Computed values

| Compound | System | Functional | Remark | Result |
|---|---|---|---|---|
| Mn diffusion along the coincidence interface of Cu(111) with bcc Ta(110) | surface cell ratio 14:10, misorientation 10.2°, Ta strain ε1 = 3.1%, ε2 = -2.7% | r2SCAN | this method missed its lab check; an idealized interface; may depend on the cell's width | diffusion activation energy along [-101], including any defect formation 1.65 eV; diffusion activation energy along [1-21], including any defect formation 1.65 eV; change in diffusion activation energy from bulk to boundary (direction of lowest activation energy) -0.24 eV; Ea,gb(min) − Ea,bulk + ΔE_seg -0.34 eV |
| Ar diffusion in bulk Ru | - | RPBE | the same calculation in r2SCAN missed its lab check | activation enthalpy of diffusion, including any defect formation enthalpy 3.51 eV |
| Al diffusion along the coincident-site Rh(111)/Si3N4(0001) heterointerface (β-Si3N4) | 25:3 coincidence cell, rotation angle 30°, Si3N4 strained by 2% and 2% | r2SCAN | this method missed its lab check; an idealized interface | diffusion activation energy along [-101], including any defect formation 2.59 eV; diffusion activation energy along [1-21], including any defect formation 2.59 eV; change in diffusion activation energy from bulk to boundary (direction of lowest activation energy) -0.87 eV; Ea,gb(min) − Ea,bulk + ΔE_seg -1.23 eV |
| lateral W diffusion within the coincidence-lattice interface of Ir(111) on Ti-terminated TiN(111) | 16:13 coincidence cell, rotation angle 13.9°, TiN strained by 0.8% and 0.8% | RPBE | the same calculation in r2SCAN missed its lab check; an idealized interface; metastable, as the host can rebuild around the defect | diffusion activation energy along [-101], including any defect formation 4.12 eV; diffusion activation energy along [1-21], including any defect formation 4.12 eV; change in diffusion activation energy from bulk to boundary (direction of lowest activation energy) -0.46 eV; Ea,gb(min) − Ea,bulk + ΔE_seg -0.26 eV |
| lateral Y diffusion within the coincidence-lattice interface of Rh(111) on Ti-terminated TiN(111) | 16:13 coincidence cell, rotation angle 13.9°, TiN strained by -0.4% and -0.4% | r2SCAN | this method missed its lab check; an idealized interface | diffusion activation energy along [-101], including any defect formation 2.82 eV; diffusion activation energy along [1-21], including any defect formation 2.82 eV; change in diffusion activation energy from bulk to boundary (direction of lowest activation energy) -0.31 eV; Ea,gb(min) − Ea,bulk + ΔE_seg -0.55 eV |
| diffusion of Si within the plane of the Σ3 (111)/[1-10] symmetric tilt GB of FCC Cu | - | r2SCAN | this method missed its lab check | diffusion activation energy along [1-10], including any defect formation 1.79 eV; diffusion activation energy along [11-2], including any defect formation 1.79 eV; change in diffusion activation energy from bulk to boundary (direction of lowest activation energy) -0.02 eV; Ea,gb(min) − Ea,bulk + ΔE_seg -0.05 eV |
| F diffusion along the Σ5 (210)[001] symmetric tilt grain boundary in bcc W | - | RPBE | the same calculation in r2SCAN missed its lab check | diffusion activation energy along [001], including any defect formation 0.85 eV; diffusion activation energy along [1-20], including any defect formation 2.30 eV; change in diffusion activation energy from bulk to boundary (direction of lowest activation energy) -0.29 eV; Ea,gb(min) − Ea,bulk + ΔE_seg -3.43 eV |
| N diffusion along the coincidence interface of Mo(110) with TiN(001) | 12:10 coincidence cell, rotation angle 26.2°, TiN strained by -1.9% and -4.1% | PBEsol | the same calculation in r2SCAN missed its lab check; an idealized interface | diffusion activation energy along [-111], including any defect formation 1.67 eV; diffusion activation energy along [1-12], including any defect formation 1.68 eV; change in diffusion activation energy from bulk to boundary (direction of lowest activation energy) 0.88 eV; Ea,gb(min) − Ea,bulk + ΔE_seg -1.40 eV |
| in-plane diffusion of Ag in the Σ3 (111)/[1-10] symmetric tilt GB of BCC Mo | - | r2SCAN | this method missed its lab check | diffusion activation energy along [1-10], including any defect formation 2.35 eV; diffusion activation energy along [11-2], including any defect formation 2.35 eV; change in diffusion activation energy from bulk to boundary (direction of lowest activation energy) -1.61 eV; Ea,gb(min) − Ea,bulk + ΔE_seg -2.92 eV |
| Ag diffusion along the coincidence interface of Rh(111) with Al-terminated α-Al2O3(0001) | 3:1 coincidence cell, rotation angle 30°, Al2O3 strained by -2.2% and -2.2% | r2SCAN | this method missed its lab check; an idealized interface; the cell's two interfaces act on each other across the thin layer | diffusion activation energy along [-101], including any defect formation 2.04 eV; diffusion activation energy along [1-21], including any defect formation 2.04 eV; change in diffusion activation energy from bulk to boundary (direction of lowest activation energy) -1.41 eV; Ea,gb(min) − Ea,bulk + ΔE_seg -1.76 eV |
| diffusion of Cl within the plane of the Σ3 (112)/[1-10] symmetric tilt GB of FCC Ir | - | r2SCAN | this method missed its lab check | diffusion activation energy along [1-10], including any defect formation 2.72 eV; diffusion activation energy along [11-1], including any defect formation 2.83 eV; change in diffusion activation energy from bulk to boundary (direction of lowest activation energy) -0.47 eV; Ea,gb(min) − Ea,bulk + ΔE_seg -1.99 eV |
| lateral Co diffusion within the coincidence-lattice interface of Cu(111) on N-terminated TiN(111) | 4:3 coincidence cell, rotation angle 30°, TiN strained by -2.4% and -2.4% | RPBE | the same calculation in r2SCAN missed its lab check; an idealized interface | diffusion activation energy along [-101], including any defect formation 0.98 eV; diffusion activation energy along [1-21], including any defect formation 0.98 eV; change in diffusion activation energy from bulk to boundary (direction of lowest activation energy) -0.86 eV; Ea,gb(min) − Ea,bulk + ΔE_seg -1.17 eV |
| N diffusion along the coincidence interface of Cu(111) with N-terminated wurtzite AlN(000-1) | 13:9 coincidence cell, rotation angle 13.9°, AlN strained by -2.2% and -2.2% | r2SCAN | this method missed its lab check; an idealized interface; the cell's two interfaces act on each other across the thin layer | diffusion activation energy along [-101], including any defect formation 0.54 eV; diffusion activation energy along [1-21], including any defect formation 0.54 eV; change in diffusion activation energy from bulk to boundary (direction of lowest activation energy) -0.54 eV; Ea,gb(min) − Ea,bulk + ΔE_seg -1.09 eV |
| in-plane N diffusion along the coincidence interface between Ir(111) and Si-terminated 3C-SiC(111) | 4:3 coincidence cell, rotation angle 30°, SiC strained by 1.9% and 1.9% | PBEsol | the same calculation in r2SCAN missed its lab check; an idealized interface | diffusion activation energy along [-101], including any defect formation 1.83 eV; diffusion activation energy along [1-21], including any defect formation 1.83 eV; change in diffusion activation energy from bulk to boundary (direction of lowest activation energy) -0.27 eV; Ea,gb(min) − Ea,bulk + ΔE_seg -2.01 eV |
| fluorine interfacial diffusion at the coincidence-lattice interface of Cu(111) against Ru(0001) | surface cell ratio 13:12, misorientation 16.1°, Ru strain ε1 = -2.7%, ε2 = -2.7% | r2SCAN | this method missed its lab check; an idealized interface | diffusion activation energy along [-101], including any defect formation 1.42 eV; diffusion activation energy along [1-21], including any defect formation 1.42 eV; change in diffusion activation energy from bulk to boundary (direction of lowest activation energy) 0.32 eV; Ea,gb(min) − Ea,bulk + ΔE_seg -0.20 eV |
| Ru diffusion along the Σ7 (321)[-111] symmetric tilt grain boundary in fcc Rh | - | RPBE | the same calculation in r2SCAN missed its lab check | diffusion activation energy along [-111], including any defect formation 1.87 eV; diffusion activation energy along [1-45], including any defect formation 2.05 eV |
| Si self-diffusion along the Σ3 (112)[1-10] symmetric tilt grain boundary in diamond-cubic Si | defect charge 0 | PBEsol | not checked against measurements | diffusion activation energy along [1-10], including any defect formation 2.37 eV |
| interphase-boundary diffusion of Mn along coincidence-matched Cu(111)/N-terminated WC-prototype TaN(0001) | 4:3 coincidence cell, rotation angle 30°, TaN strained by -0.6% and -0.6% | PBEsol | the same calculation in r2SCAN missed its lab check; an idealized interface | diffusion activation energy along [-101], including any defect formation 1.41 eV; diffusion activation energy along [1-21], including any defect formation 1.41 eV; change in diffusion activation energy from bulk to boundary (direction of lowest activation energy) -0.62 eV; Ea,gb(min) − Ea,bulk + ΔE_seg -1.63 eV |
| C diffusion within the Σ5 symmetric tilt grain boundary with (210) boundary plane and [001] tilt axis in fcc Ag | - | RPBE | the same calculation in r2SCAN missed its lab check | diffusion activation energy along [001], including any defect formation 0.26 eV; diffusion activation energy along [1-20], including any defect formation 0.31 eV; change in diffusion activation energy from bulk to boundary (direction of lowest activation energy) -0.45 eV; Ea,gb(min) − Ea,bulk + ΔE_seg -0.64 eV |
| H grain-boundary diffusion in the (11-21)[1-100] symmetric tilt GB of HCP Ti | - | RPBE | the same calculation in r2SCAN missed its lab check | diffusion activation energy along [1-100], including any defect formation 0.31 eV; diffusion activation energy along [11-2-6], including any defect formation 0.31 eV; change in diffusion activation energy from bulk to boundary (direction of lowest activation energy) -0.15 eV; Ea,gb(min) − Ea,bulk + ΔE_seg 0.35 eV |
| in-plane O diffusion along the coincidence interface between Cu(111) and Si-terminated 3C-SiC(111) | 13:9 coincidence cell, rotation angle 13.9°, SiC strained by -1.4% and -1.4% | RPBE | the same calculation in r2SCAN missed its lab check; an idealized interface | diffusion activation energy along [-101], including any defect formation 1.84 eV; diffusion activation energy along [1-21], including any defect formation 1.84 eV; change in diffusion activation energy from bulk to boundary (direction of lowest activation energy) 1.38 eV; Ea,gb(min) − Ea,bulk + ΔE_seg -1.15 eV |
| carbon interfacial diffusion at the coincidence-lattice interface of Cu(111) against Ti(0001) | surface cell ratio 4:3, misorientation 30°, Ti strain ε1 = -0.6%, ε2 = -0.6% | PBEsol | the same calculation in r2SCAN missed its lab check; an idealized interface; the defect probably lies lower away from the interface | diffusion activation energy along [-101], including any defect formation 0.25 eV; diffusion activation energy along [1-21], including any defect formation 0.25 eV; change in diffusion activation energy from bulk to boundary (direction of lowest activation energy) -0.95 eV; Ea,gb(min) − Ea,bulk + ΔE_seg -3.12 eV |
| Sn diffusion along the coincident-site Cu(111)/SiO2(0001) heterointerface (O-terminated α-quartz SiO2) | 4:1 coincidence cell, rotation angle 0°, SiO2 strained by 2.8% and 2.8% | RPBE | the same calculation in r2SCAN missed its lab check; an idealized interface | diffusion activation energy along [-101], including any defect formation 1.18 eV; diffusion activation energy along [1-21], including any defect formation 1.18 eV; change in diffusion activation energy from bulk to boundary (direction of lowest activation energy) -0.28 eV; Ea,gb(min) − Ea,bulk + ΔE_seg -0.82 eV |
| diffusion of B along the Ru(0001)–TiN(111) coincidence boundary, TiN being Ti-terminated | 16:13 coincidence cell, rotation angle 13.9°, TiN strained by 0.3% and 0.3% | PBEsol | the same calculation in r2SCAN missed its lab check; an idealized interface | diffusion activation energy along [2-1-10], including any defect formation 2.07 eV; diffusion activation energy along [01-10], including any defect formation 2.07 eV; change in diffusion activation energy from bulk to boundary (direction of lowest activation energy) 0.27 eV; Ea,gb(min) − Ea,bulk + ΔE_seg -0.88 eV |
| B diffusion along the coincidence interface of Ru(0001) with Si-terminated 3C-SiC(111) | 4:3 coincidence cell, rotation angle 30°, SiC strained by 1.4% and 1.4% | PBEsol | the same calculation in r2SCAN missed its lab check; an idealized interface | diffusion activation energy along [2-1-10], including any defect formation 2.31 eV; diffusion activation energy along [01-10], including any defect formation 2.31 eV; change in diffusion activation energy from bulk to boundary (direction of lowest activation energy) 0.50 eV; Ea,gb(min) − Ea,bulk + ΔE_seg -1.06 eV |
| S diffusion along the coincidence interface of Cu(111) with two sheets of 2H-MoS2 | matched at 19:12 surface cells, rotated by 6.6°, MoS2 strained by -0.2% and -0.2% | r2SCAN+rVV10 | the same calculation in r2SCAN missed its lab check; an idealized interface | diffusion activation energy along [-101], including any defect formation 0.95 eV; diffusion activation energy along [1-21], including any defect formation 0.95 eV; change in diffusion activation energy from bulk to boundary (direction of lowest activation energy) -0.65 eV; Ea,gb(min) − Ea,bulk + ΔE_seg -1.67 eV |